crystal	system	method	remark	⁶⁹Ga A-tensor eigenvalue of least magnitude [MHz]	middle principal value of A(⁶⁹Ga) by magnitude [MHz]	largest-magnitude principal value of the ⁶⁹Ga hyperfine tensor [MHz]
GaN	substitutional sodium on the gallium site, charge +1, spin 3/2, about C3v symmetry, nucleus: Ga with 4 N at 1.93 to 1.94 Å, 1.94 Å from the atom with the most spin, mean of 6 alike	HSE06	the isotropic part lacks core polarization	-32.8	-33.9	-34.0